Simulation summary

According to LAK + Boltzmann transport with a constant mean free path, tetragonal W5Si3 (structure optimized with r2SCAN) (remark: not checked against measurements) has a three-axis average of the transverse orbital MR at a field-mean free path product of 100 T nm of 1.9 %, a three-axis average of the transverse orbital MR at a field-mean free path product of 1000 T nm of 51 %, an orbital Δρ∥/ρ0 averaged over three axes at Bℓ = 100 T·nm of 0.67 % and an orbital Δρ∥/ρ0 averaged over three axes at Bℓ = 1000 T·nm of 11 %.
At the HSE06 + Boltzmann transport with a constant mean free path level, orthorhombic NbNiAs2 in Pnma, no. 62 (r2SCAN-optimized geometry with lattice parameters b < a < c) (remark: not checked against measurements) shows a three-axis average of the transverse orbital MR at a field-mean free path product of 100 T nm of 2.0 %, a three-axis average of the transverse orbital MR at a field-mean free path product of 1000 T nm of 51 %, an orbital Δρ∥/ρ0 averaged over three axes at Bℓ = 100 T·nm of 0.99 % and an orbital Δρ∥/ρ0 averaged over three axes at Bℓ = 1000 T·nm of 23 %.
At the HSE06 + Boltzmann transport with a constant mean free path level, hexagonal ScBe5 in P6/mmm, no. 191 (structure optimized with r2SCAN) (remark: not checked against measurements) shows a three-axis average of the transverse orbital MR at a field-mean free path product of 100 T nm of 1.5 %, a three-axis average of the transverse orbital MR at a field-mean free path product of 1000 T nm of 34 %, an orbital Δρ∥/ρ0 averaged over three axes at Bℓ = 100 T·nm of 0.62 % and an orbital Δρ∥/ρ0 averaged over three axes at Bℓ = 1000 T·nm of 14 %.
According to r2SCAN + Boltzmann transport with a constant mean free path, orthorhombic YPdGa2 in Cmcm, no. 63 (relaxed using the r2SCAN functional, a the shortest axis and b the longest) (remark: not checked against measurements) has a three-axis average of the transverse orbital MR at a field-mean free path product of 100 T nm of 0.76 %, a three-axis average of the transverse orbital MR at a field-mean free path product of 1000 T nm of 25 %, an orbital Δρ∥/ρ0 averaged over three axes at Bℓ = 100 T·nm of 0.29 % and an orbital Δρ∥/ρ0 averaged over three axes at Bℓ = 1000 T·nm of 8.8 %.
According to PBEsol + Boltzmann transport with a constant mean free path, orthorhombic Y3Ge5 (relaxed using the r2SCAN functional, a the shortest axis and b the longest) (remark: not checked against measurements) has a three-axis average of the transverse orbital MR at a field-mean free path product of 100 T nm of 3.6 %, a three-axis average of the transverse orbital MR at a field-mean free path product of 1000 T nm of 77 %, an orbital Δρ∥/ρ0 averaged over three axes at Bℓ = 100 T·nm of 1.2 % and an orbital Δρ∥/ρ0 averaged over three axes at Bℓ = 1000 T·nm of 17 %.
At the PBEsol + Boltzmann transport with a constant mean free path level, orthorhombic PtBi2 in Pbca, no. 61 (r2SCAN-relaxed structure, a < b < c) (remark: not checked against measurements; without dispersion, so weakly bound layers or chains may lie too far apart) shows a three-axis average of the transverse orbital MR at a field-mean free path product of 100 T nm of 5.2 %, a three-axis average of the transverse orbital MR at a field-mean free path product of 1000 T nm of 120 %, an orbital Δρ∥/ρ0 averaged over three axes at Bℓ = 100 T·nm of 2.4 % and an orbital Δρ∥/ρ0 averaged over three axes at Bℓ = 1000 T·nm of 30 %.
According to r2SCAN + Boltzmann transport with a constant mean free path, hexagonal Ti2PbC in P63/mmc, no. 194 (structure optimized with r2SCAN) (remark: not checked against measurements) has a three-axis average of the transverse orbital MR at a field-mean free path product of 100 T nm of 1.1 %, a three-axis average of the transverse orbital MR at a field-mean free path product of 1000 T nm of 34 %, an orbital Δρ∥/ρ0 averaged over three axes at Bℓ = 100 T·nm of 0.60 % and an orbital Δρ∥/ρ0 averaged over three axes at Bℓ = 1000 T·nm of 9.6 %.
At the r2SCAN + Boltzmann transport with a constant mean free path level, orthorhombic Sc2Os5B4 in Pbam, no. 55 (geometry optimized at the r²SCAN level, axis convention c < a < b) (remark: not checked against measurements) shows a three-axis average of the transverse orbital MR at a field-mean free path product of 100 T nm of 0.86 %, a three-axis average of the transverse orbital MR at a field-mean free path product of 1000 T nm of 44 %, an orbital Δρ∥/ρ0 averaged over three axes at Bℓ = 100 T·nm of 0.26 % and an orbital Δρ∥/ρ0 averaged over three axes at Bℓ = 1000 T·nm of 9.4 %.
According to PBEsol + Boltzmann transport with a constant mean free path, ScNiP in Pnma (r2SCAN structure, axes b < a < c) (remark: not checked against measurements; its Fermi surface is small, so slight doping could change this greatly) has a three-axis average of the transverse orbital MR at a field-mean free path product of 100 T nm of 5.6 %, a three-axis average of the transverse orbital MR at a field-mean free path product of 1000 T nm of 180 %, an orbital Δρ∥/ρ0 averaged over three axes at Bℓ = 100 T·nm of 1.2 % and an orbital Δρ∥/ρ0 averaged over three axes at Bℓ = 1000 T·nm of 18 %.
According to r2SCAN + spin-orbit coupling + Boltzmann transport with a constant mean free path, orthorhombic Zr2Al3 in Fdd2, no. 43 (geometry optimized at the r²SCAN level, axis convention c < a < b) (remark: not checked against measurements) has a three-axis average of the transverse orbital MR at a field-mean free path product of 100 T nm of 1.5 %, a three-axis average of the transverse orbital MR at a field-mean free path product of 1000 T nm of 42 %, an orbital Δρ∥/ρ0 averaged over three axes at Bℓ = 100 T·nm of 0.51 % and an orbital Δρ∥/ρ0 averaged over three axes at Bℓ = 1000 T·nm of 15 %.
At the r2SCAN + Boltzmann transport with a constant mean free path level, C15 ScIr2 in Fd-3m (r2SCAN structure) (remark: not checked against measurements; the lattice has imaginary phonons at 295 K in one or more functionals) shows a three-axis average of the transverse orbital MR at a field-mean free path product of 100 T nm of 4.4 %, a three-axis average of the transverse orbital MR at a field-mean free path product of 1000 T nm of 93 %, an orbital Δρ∥/ρ0 averaged over three axes at Bℓ = 100 T·nm of 1.3 % and an orbital Δρ∥/ρ0 averaged over three axes at Bℓ = 1000 T·nm of 18 %.
At the LAK + Boltzmann transport with a constant mean free path level, anti-ThCr2Si2-type La2BiO2 (structure optimized with r2SCAN) (remark: not checked against measurements) shows a three-axis average of the transverse orbital MR at a field-mean free path product of 100 T nm of 0.68 %, a three-axis average of the transverse orbital MR at a field-mean free path product of 1000 T nm of 23 %, an orbital Δρ∥/ρ0 averaged over three axes at Bℓ = 100 T·nm of 0.28 % and an orbital Δρ∥/ρ0 averaged over three axes at Bℓ = 1000 T·nm of 5.0 %.
At the PBEsol + Boltzmann transport with a constant mean free path level, tetragonal LaAuSb2 in P4/nmm, no. 129 (structure optimized with r2SCAN) (remark: not checked against measurements; without dispersion, so weakly bound layers or chains may lie too far apart) shows a three-axis average of the transverse orbital MR at a field-mean free path product of 100 T nm of 2.4 %, a three-axis average of the transverse orbital MR at a field-mean free path product of 1000 T nm of 69 %, an orbital Δρ∥/ρ0 averaged over three axes at Bℓ = 100 T·nm of 1.3 % and an orbital Δρ∥/ρ0 averaged over three axes at Bℓ = 1000 T·nm of 17 %.
At the r2SCAN + spin-orbit coupling + Boltzmann transport with a constant mean free path level, PtGe2 in Pnnm (r2SCAN structure, axes c < a < b) (remark: not checked against measurements) shows a three-axis average of the transverse orbital MR at a field-mean free path product of 100 T nm of 2.0 %, a three-axis average of the transverse orbital MR at a field-mean free path product of 1000 T nm of 59 %, an orbital Δρ∥/ρ0 averaged over three axes at Bℓ = 100 T·nm of 0.48 % and an orbital Δρ∥/ρ0 averaged over three axes at Bℓ = 1000 T·nm of 12 %.
At the PBEsol + Boltzmann transport with a constant mean free path level, orthorhombic LaPd2Ga in Pnma, no. 62 (r²SCAN geometry, cell setting with c < b < a) (remark: not checked against measurements) shows a three-axis average of the transverse orbital MR at a field-mean free path product of 100 T nm of 2.9 %, a three-axis average of the transverse orbital MR at a field-mean free path product of 1000 T nm of 74 %, an orbital Δρ∥/ρ0 averaged over three axes at Bℓ = 100 T·nm of 1.3 % and an orbital Δρ∥/ρ0 averaged over three axes at Bℓ = 1000 T·nm of 25 %.
According to LAK + Boltzmann transport with a constant mean free path, orthorhombic TiRhSi in Pnma, no. 62 (r2SCAN-optimized geometry with lattice parameters b < a < c) (remark: not checked against measurements) has a three-axis average of the transverse orbital MR at a field-mean free path product of 100 T nm of 1.3 %, a three-axis average of the transverse orbital MR at a field-mean free path product of 1000 T nm of 34 %, an orbital Δρ∥/ρ0 averaged over three axes at Bℓ = 100 T·nm of 0.74 % and an orbital Δρ∥/ρ0 averaged over three axes at Bℓ = 1000 T·nm of 17 %.
According to r2SCAN + Boltzmann transport with a constant mean free path, tetragonal CaAu4Cd2 in I4/mmm, no. 139 (structure optimized with r2SCAN) (remark: not checked against measurements) has a three-axis average of the transverse orbital MR at a field-mean free path product of 100 T nm of 3.5 %, a three-axis average of the transverse orbital MR at a field-mean free path product of 1000 T nm of 64 %, an orbital Δρ∥/ρ0 averaged over three axes at Bℓ = 100 T·nm of 2.4 % and an orbital Δρ∥/ρ0 averaged over three axes at Bℓ = 1000 T·nm of 27 %.
According to r2SCAN + spin-orbit coupling + Boltzmann transport with a constant mean free path, cubic Li2RhAl in F-43m, no. 216 (structure optimized with r2SCAN) (remark: not checked against measurements) has a three-axis average of the transverse orbital MR at a field-mean free path product of 100 T nm of 0.62 %, a three-axis average of the transverse orbital MR at a field-mean free path product of 1000 T nm of 22 %, an orbital Δρ∥/ρ0 averaged over three axes at Bℓ = 100 T·nm of 0.20 % and an orbital Δρ∥/ρ0 averaged over three axes at Bℓ = 1000 T·nm of 5.0 %.
At the LAK + Boltzmann transport with a constant mean free path level, δ-AuSn in P63/mmc (r2SCAN structure) (remark: not checked against measurements) shows a three-axis average of the transverse orbital MR at a field-mean free path product of 100 T nm of 0.81 %, a three-axis average of the transverse orbital MR at a field-mean free path product of 1000 T nm of 30 %, an orbital Δρ∥/ρ0 averaged over three axes at Bℓ = 100 T·nm of 0.41 % and an orbital Δρ∥/ρ0 averaged over three axes at Bℓ = 1000 T·nm of 14 %.
At the r2SCAN + spin-orbit coupling + Boltzmann transport with a constant mean free path level, orthorhombic Lu3Cu4Si4 in Immm, no. 71 (r2SCAN-relaxed structure, a < b < c) (remark: not checked against measurements) shows a three-axis average of the transverse orbital MR at a field-mean free path product of 100 T nm of 1.3 %, a three-axis average of the transverse orbital MR at a field-mean free path product of 1000 T nm of 36 %, an orbital Δρ∥/ρ0 averaged over three axes at Bℓ = 100 T·nm of 0.41 % and an orbital Δρ∥/ρ0 averaged over three axes at Bℓ = 1000 T·nm of 6.7 %.
At the LAK + Boltzmann transport with a constant mean free path level, orthorhombic SrPtIn in Pnma, no. 62 (r2SCAN-optimized geometry with lattice parameters b < a < c) (remark: not checked against measurements) shows a three-axis average of the transverse orbital MR at a field-mean free path product of 100 T nm of 2.7 %, a three-axis average of the transverse orbital MR at a field-mean free path product of 1000 T nm of 63 %, an orbital Δρ∥/ρ0 averaged over three axes at Bℓ = 100 T·nm of 1.4 % and an orbital Δρ∥/ρ0 averaged over three axes at Bℓ = 1000 T·nm of 23 %.
At the HSE06 + Boltzmann transport with a constant mean free path level, NiPd2Te2 in Ibam (r2SCAN structure, axes c < a < b) (remark: not checked against measurements) shows a three-axis average of the transverse orbital MR at a field-mean free path product of 100 T nm of 4.5 %, a three-axis average of the transverse orbital MR at a field-mean free path product of 1000 T nm of 79 %, an orbital Δρ∥/ρ0 averaged over three axes at Bℓ = 100 T·nm of 1.9 % and an orbital Δρ∥/ρ0 averaged over three axes at Bℓ = 1000 T·nm of 29 %.
According to PBEsol + Boltzmann transport with a constant mean free path, tetragonal Ca5Si3 in I4/mcm, no. 140 (structure optimized with r2SCAN) (remark: not checked against measurements; the structure isn't fully relaxed) has a three-axis average of the transverse orbital MR at a field-mean free path product of 100 T nm of 2.9 %, a three-axis average of the transverse orbital MR at a field-mean free path product of 1000 T nm of 89 %, an orbital Δρ∥/ρ0 averaged over three axes at Bℓ = 100 T·nm of 0.96 % and an orbital Δρ∥/ρ0 averaged over three axes at Bℓ = 1000 T·nm of 12 %.
At the r2SCAN + Boltzmann transport with a constant mean free path level, hexagonal BaTl2 in P63/mmc, no. 194 (structure optimized with r2SCAN) (remark: not checked against measurements) shows a three-axis average of the transverse orbital MR at a field-mean free path product of 100 T nm of 6.4 %, a three-axis average of the transverse orbital MR at a field-mean free path product of 1000 T nm of 140 %, an orbital Δρ∥/ρ0 averaged over three axes at Bℓ = 100 T·nm of 2.2 % and an orbital Δρ∥/ρ0 averaged over three axes at Bℓ = 1000 T·nm of 22 %.
At the HSE06 + Boltzmann transport with a constant mean free path level, Ca2Ni3Ge2 in Pmma (r2SCAN structure, axes b < c < a) (remark: not checked against measurements) shows a three-axis average of the transverse orbital MR at a field-mean free path product of 100 T nm of 2.4 %, a three-axis average of the transverse orbital MR at a field-mean free path product of 1000 T nm of 59 %, an orbital Δρ∥/ρ0 averaged over three axes at Bℓ = 100 T·nm of 1.2 % and an orbital Δρ∥/ρ0 averaged over three axes at Bℓ = 1000 T·nm of 16 %.
According to LAK + Boltzmann transport with a constant mean free path, SrTl2 in P63/mmc (r2SCAN structure) (remark: not checked against measurements) has a three-axis average of the transverse orbital MR at a field-mean free path product of 100 T nm of 5.3 %, a three-axis average of the transverse orbital MR at a field-mean free path product of 1000 T nm of 150 %, an orbital Δρ∥/ρ0 averaged over three axes at Bℓ = 100 T·nm of 2.3 % and an orbital Δρ∥/ρ0 averaged over three axes at Bℓ = 1000 T·nm of 25 %.
At the r2SCAN + Boltzmann transport with a constant mean free path level, ScOs3B4 in Cmcm (r2SCAN structure, axes a < c < b) (remark: not checked against measurements) shows a three-axis average of the transverse orbital MR at a field-mean free path product of 100 T nm of 0.54 %, a three-axis average of the transverse orbital MR at a field-mean free path product of 1000 T nm of 28 %, an orbital Δρ∥/ρ0 averaged over three axes at Bℓ = 100 T·nm of 0.16 % and an orbital Δρ∥/ρ0 averaged over three axes at Bℓ = 1000 T·nm of 7.7 %.
According to PBEsol + Boltzmann transport with a constant mean free path, MgCu2-type YPt2 (structure optimized with r2SCAN) (remark: not checked against measurements) has a three-axis average of the transverse orbital MR at a field-mean free path product of 100 T nm of 1.3 %, a three-axis average of the transverse orbital MR at a field-mean free path product of 1000 T nm of 50 %, an orbital Δρ∥/ρ0 averaged over three axes at Bℓ = 100 T·nm of 0.38 % and an orbital Δρ∥/ρ0 averaged over three axes at Bℓ = 1000 T·nm of 8.4 %.
At the r2SCAN + spin-orbit coupling + Boltzmann transport with a constant mean free path level, WC-type NbN in P-6m2 (r2SCAN structure) (remark: not checked against measurements) shows a three-axis average of the transverse orbital MR at a field-mean free path product of 100 T nm of 1.1 %, a three-axis average of the transverse orbital MR at a field-mean free path product of 1000 T nm of 84 %, an orbital Δρ∥/ρ0 averaged over three axes at Bℓ = 100 T·nm of 0.048 % and an orbital Δρ∥/ρ0 averaged over three axes at Bℓ = 1000 T·nm of 1.2 %.
According to PBEsol + Boltzmann transport with a constant mean free path, hexagonal Ni2SbTe2 in P63/mmc, no. 194 (structure optimized with r2SCAN) (remark: not checked against measurements; without dispersion, so weakly bound layers or chains may lie too far apart) has a three-axis average of the transverse orbital MR at a field-mean free path product of 100 T nm of 1.5 %, a three-axis average of the transverse orbital MR at a field-mean free path product of 1000 T nm of 46 %, an orbital Δρ∥/ρ0 averaged over three axes at Bℓ = 100 T·nm of 0.43 % and an orbital Δρ∥/ρ0 averaged over three axes at Bℓ = 1000 T·nm of 6.1 %.
According to HSE06 + Boltzmann transport with a constant mean free path, filled skutterudite BaOs4Sb12 (structure optimized with r2SCAN) (remark: not checked against measurements) has a three-axis average of the transverse orbital MR at a field-mean free path product of 100 T nm of 5.6 %, a three-axis average of the transverse orbital MR at a field-mean free path product of 1000 T nm of 96 %, an orbital Δρ∥/ρ0 averaged over three axes at Bℓ = 100 T·nm of 2.4 % and an orbital Δρ∥/ρ0 averaged over three axes at Bℓ = 1000 T·nm of 31 %.
According to PBEsol + Boltzmann transport with a constant mean free path, Pt2CuIn in P4/mmm (r2SCAN structure) (remark: not checked against measurements) has a three-axis average of the transverse orbital MR at a field-mean free path product of 100 T nm of 2.2 %, a three-axis average of the transverse orbital MR at a field-mean free path product of 1000 T nm of 58 %, an orbital Δρ∥/ρ0 averaged over three axes at Bℓ = 100 T·nm of 1.0 % and an orbital Δρ∥/ρ0 averaged over three axes at Bℓ = 1000 T·nm of 22 %.